Computed values

interstitial H near the interfaces of ZrO2 over SiO2 on Si(001), 0.7 Å into the amorphous SiO2 from interface 2, the first interface of SiO2 with ZrO2, bonded to 1 O at charge +1, bonded to 1 Zr at charge -1
functional: HSE06
remark: one site in one model; one charge is only metastable; the H stays a proton, with its electrons on the stack's own atoms; its depth differs with its charge; this method missed its lab check; includes rebonding
configuration-coordinate difference ΔQ between the 0 and -1 charge states: 13.2 amu^½ Å

Ta2AlC (space group P6_3/mmc), point defect K_Al
functional: RPBE on r2SCAN geometries
remark: not checked against measurements
heat of solution of potassium (references: bulk K and bulk Al): 5.83 eV

SiBr3I(ads) on HfSi(210) (Si-term., b < c < a)
functional: rev-vdW-DF2
remark: this method missed its lab check on binding energies; an adsorbate has partly split; a pose with a barely broken bond is lower; some starts fell apart, so it may be short-lived
Gibbs free energy change on adsorption (harmonic) at 200 °C and 10 Pa: -1.28 eV
Gibbs free energy change on adsorption (harmonic) at 300 °C and 10 Pa: -1.03 eV
Gibbs free energy change on adsorption (harmonic) at 400 °C and 10 Pa: -0.79 eV

amorphous multicomponent oxide with In, Ga and Zn cations in a mole ratio of 1:3:2, O atom (neighbours Ga at 1.86 Å (which has 3 O), Ga at 1.88 Å (4 O), Zn at 1.96 Å (4 O); 2.74 Å from the defect) at an O vacancy with one H 3.6 Å away (charge 0; as H on metal; the missing O was bonded to 1 Ga and 3 Zn; the metals nearest to the vacant site are Zn at 1.4 Å, Ga at 1.8 Å, Ga at 3.2 Å, Zn at 3.4 Å and Ga at 3.6 Å)
functional: LAK on r2SCAN geometries
remark: not checked against measurements; a learned potential made the glass; this form is never the stable one in HSE06
isotropic ¹⁷O hyperfine constant a_iso: -57.7 MHz
smallest-magnitude principal value of the ¹⁷O hyperfine tensor: -46.9 MHz
intermediate-magnitude principal value of the ¹⁷O hyperfine tensor: -47.2 MHz
¹⁷O hyperfine coupling A_zz (largest-magnitude principal value): -79.1 MHz

MgZnO2 in space group Pmc2₁ doped to 2.6×10²¹ cm⁻³ with Sn on the Zn sublattice (12.5% of sites), ordered alloy, periodic array of neutral dopants, at the undoped r2SCAN lattice, no spin-orbit coupling
functional: HSE06 on r2SCAN geometries
remark: not checked against measurements; the host is distorted throughout the cell
computed mean energy of the Sn s level in the gap above the valence band edge: 1.98 eV
computed tin s gap-level bottom, from the VBM: 1.86 eV
computed Sn s in-gap band maximum above the valence-band maximum: 2.08 eV
occupation fraction of the Sn s-derived gap state: 100 %
Sn s gap level, fraction on Sn: 32 %

c-silicon, Sn_Si–Ni_i pair, charge +1, spin 1/2, about Cs symmetry, nucleus: Ni with 5 Si at 2.26 to 2.38 Å and 1 Sn at 2.52 Å, part of the defect and with the most spin
functional: HSE06
remark: sensitive to the k-mesh
local spin population from Voronoi analysis: 0.444 electrons
PAW-sphere s spin population of the atom: 0.001 electrons
PAW-sphere p spin population of the atom: -0.003 electrons
d-orbital spin population in the atom's PAW sphere: 0.473 electrons

gaseous GaMeEt, name: ethyl(methyl)gallium
functional: G0W0@ωB97X-D3(BJ)//ωB97X-D3(BJ)
remark: not checked against measurements
IE of occupied level 13, numbered from the top with degenerate levels merged: 23.9 eV
IE of occupied level 14, numbered from the top with degenerate levels merged: 25.6 eV

AlH3(N(CH3)3) adsorbed on Mo(110) precovered with 14.3 Al per nm², 1.12 nm² cell
functional: optB88-vdW//rev-vdW-DF2
remark: the same calculation in rev-vdW-DF2 missed its lab check on clean surfaces
adsorption energy ΔE_ads (exothermic negative): -1.64 eV